First-principles data

* Pd3Mg2Si in Cmmm, orthorhombic: r²SCAN nearest neighbours (Pd–Si) 2.54 Å, nearest neighbours (Mg–Pd) 2.64 Å
* K2UTiSe4 in P2/m: r2SCAN+rVV10 nearest neighbours (Ti–Se) 2.74 Å, nearest neighbours (U–Se) 2.84 Å, nearest neighbours (K–Se) 3.18 Å
* Ni5P6TeO24 in R3: r2SCAN+U nearest neighbours (P–O) 1.49 Å, nearest neighbours (Te–O) 1.88 Å, nearest neighbours (Ni–O) 1.92 Å
* C12H16N2O in P-1, triclinic: r2SCAN+rVV10 nearest neighbours (H–N) 1.03 Å, nearest neighbours (C–H) 1.08 Å, nearest neighbours (C–O) 1.25 Å, nearest neighbours (C–N) 1.34 Å, nearest neighbours (N–N) 1.39 Å
* Sc4BiTe3 in Cmmm, orthorhombic: r2SCAN+rVV10 nearest neighbours (Sc–Te) 2.94 Å, nearest neighbours (Bi–Sc) 2.95 Å
* W8NbTa2 in C2/m, monoclinic: r²SCAN nearest neighbours (W–W) 2.75 Å, nearest neighbours (Nb–W) 2.76 Å, nearest neighbours (Ta–W) 2.77 Å
* La2O3 in R-3, rhombohedral: r²SCAN nearest neighbours (La–O) 2.37 Å
* ZnPdNiCa2 in Imm2, orthorhombic: r²SCAN nearest neighbours (Ni–Zn) 2.45 Å, nearest neighbours (Pd–Zn) 2.60 Å, nearest neighbours (Ca–Ni) 2.97 Å